A sheet of TaSnS2Se2 (-0.8% biaxial strain in its plane) was studied in LDA, where its vacuum work function equals 5.48 eV.